Within r2SCAN+rVV10, a defect chalcopyrite CdGa2Te4(100) slab is found to have a surface energy of 0.52 J/m2.
Within DFT-r2SCAN, the (10-1) surface of Ti3ON (space group C2/m) is found to have a surface energy of 1.62 J/m2.
Within DFT-r2SCAN, the (10-12) surface of CeAlSi2 (space group P-3m1) is found to have a surface energy of 0.84 J/m2.
Within DFT-r2SCAN, a MnGe(100) slab (space group P2_13) is found to have a surface energy of 1.01 J/m2.
The (10-17) surface of LaCuO3 (space group R-3c) was studied in r2SCAN+U (remark: may be polar), where its surface energy equals 1.38 J/m2.
a CdZnS2(112) slab (space group P-4m2) was studied in DFT-r2SCAN, where its surface energy equals 0.48 J/m2.
Within DFT-r2SCAN, a Be2Si2As3P(210) slab (space group C2) is found to have a surface energy of 1.10 J/m2.
a Ni2PdP(021) slab (space group Cmcm) (spin polarisation off) was studied in DFT-r2SCAN, where its surface energy equals 1.66 J/m2.
Within DFT-r2SCAN, the (0001) surface of YTh2B6C3 (space group P6/mmm) is found to have a surface energy of 2.16 J/m2.
a BaCaBiF7(11-1) slab (space group P2_1/c) was studied in r2SCAN+rVV10 (remark: perhaps lowered by a distortion), where its surface energy equals 0.52 J/m2.
When InP (F-43m) is measured, the surface energy is 0.86 J/m² ((110) face, fracture surface energy). Within r2SCAN+rVV10, a zinc-blende InP(311) slab (remark: may be polar) is found to have a surface energy of 1.03 J/m2.
a Sc2GeS(10-14) slab (space group R-3m) was studied in DFT-r2SCAN, where its surface energy equals 0.76 J/m2.
The (110) surface of beta-ZnP2 (space group P21/c) was studied in DFT-r2SCAN, where its surface energy equals 0.62 J/m2.
Within DFT-r2SCAN, a NaCaP(10-10) slab (space group P-62m) is found to have a surface energy of 0.79 J/m2.
an epsilon1-Cu3Ge(100) slab (space group Pmmn) was studied in DFT-r2SCAN, where its surface energy equals 1.08 J/m2.
Within DFT-r2SCAN, an α-LiMgP(110) slab is found to have a surface energy of 0.85 J/m2.
Within DFT-r2SCAN, a CaNbO4(011) slab (space group P-1) (remark: may be polar) is found to have a surface energy of 0.88 J/m2.
Within r2SCAN+rVV10, a CuCd2InSe4(110) slab (space group I-42m) is found to have a surface energy of 0.51 J/m2.
The (110) surface of La3GaO6 (space group Cmc21) was studied in DFT-r2SCAN, where its surface energy equals 0.87 J/m2.
The (010) surface of Ga2AlN3 (space group Imm2) was studied in DFT-r2SCAN, where its surface energy equals 2.04 J/m2.
A (210)-oriented surface of dimorphite (As4S3) was studied in r2SCAN+D4, where its surface energy equals 0.14 J/m2.
Within DFT-r2SCAN, a Ga3AlN4(100) slab (space group Pmn2_1) is found to have a surface energy of 2.10 J/m2.
Within DFT-r2SCAN, an Ag3PSe4(120) slab (space group Pmn2_1) (remark: perhaps lowered by a distortion) is found to have a surface energy of 0.19 J/m2.
a Ti5In4Ga(103) slab (space group P4/mmm) was studied in DFT-r2SCAN, where its surface energy equals 1.34 J/m2.
Within DFT-r2SCAN, a ScCrTeO6(10-13) slab (space group P-31c) (remark: may be polar) is found to have a surface energy of 1.19 J/m2.
a PON9(110) slab (space group P2_1/c) was studied in r2SCAN+rVV10, where its surface energy equals 0.15 J/m2.
Within DFT-r2SCAN, a ScGa(010) slab (space group Cmcm) is found to have a surface energy of 0.98 J/m2.
a Pt2HfSi(112) slab (space group Cmcm) was studied in DFT-r2SCAN, where its surface energy equals 1.66 J/m2.
a Co3InN(211) slab (space group Pm-3m) was studied in DFT-r2SCAN, where its surface energy equals 1.64 J/m2.
Within DFT-r2SCAN, the (01-18) surface of Hf3TiN4 (space group R-3m) is found to have a surface energy of 1.59 J/m2.
Within r2SCAN+rVV10, a spinel MgCr2S4(100) slab (remark: may be polar) is found to have a surface energy of 1.06 J/m2.
Within r2SCAN+rVV10, an As2Se2S(201) slab (space group C2/m) is found to have a surface energy of 0.21 J/m2.